Crystal	Space group	Case	Method	Remark	Result	experiment
Cu2O	Pn-3m	neutral O interstitial, 24-atom cell	PBEsol+D3(BJ)	doubtful: the moment doesn't fit the electron count, so bands are partly filled on this k-mesh	calculated HOMO-LUMO energy gap ΔE$_{HL}$ 0.000 eV	-
GaAl$_{2}$PAs$_{2}$(11$\bar{2}$0) surface	P3m1	5.9 Å film	DFT (LDA)	doubtful: it includes the strain energy of another functional's geometry	specific surface energy 0.99 J/m²	-
Heusler LiPd$_{2}$Ge	-	-	PET-OMAD-S (machine-learned potential)	-	mean atomic volume 13.4 Å³ per atom	-
Hf2Zr2SnS10	P-3m1	neutral Sn-on-Zr antisite, 45-atom cell, from the pure elements	DFT (LDA)	doubtful: it includes the strain energy of another functional's geometry	ΔE$_{f}$ 4.34 eV	-
AgGaSeTe(11$\bar{2}$0) surface	P3m1	3.8 Å film	PET-OMat-S (machine-learned potential)	-	specific surface energy -0.22 J/m²	-
FeTa$_{2}$O$_{6}$(100) surface	P4$_{2}$/mnm	4.8 Å film	DFT (r2SCAN)	-	maximum atom-resolved spin moment 3.566 μB	-
bcc W(111) surface	-	10.0 Å film	SevenNet-0 (machine-learned potential)	-	specific surface energy 4.57 J/m²	W (Im-3m): mean surface energy = 2.9 J/m²
BiSbSTe$_{2}$(010) surface	Pm	6.3 Å film	DFT (LDA)	-	electron affinity (EA) 4.94 eV	-
PtGe$_{2}$(001) surface	Pnnm	4.4 Å film	DFT (PBEsol)	-	WF 4.83 eV	-
InGaNAs(11$\bar{2}$0) surface	R3m	7.1 Å film	DFT (LDA)	-	calculated direct gap E$_{g}$,dir 0.486 eV	-
Cd$_{3}$SSe$_{2}$	Cm	neutral cadmium vacancy defect (site 4 of 6), 36-atom cell	DFT (PBEsol)	doubtful	net spin magnetization integrated over the cell 0.340 μB; maximum atom-resolved spin moment 0.055 μB	-
NbAs	I41md	(100) surface, 3.5 Å film	DFT (PBE)	-	specific surface energy 1.68 J/m²	-